Calculated properties

With r2SCAN, we obtain for Au5Ag3 in Amm2, No. 38 an average bond length from Ag to its 12 closest atoms of 2.911 Å.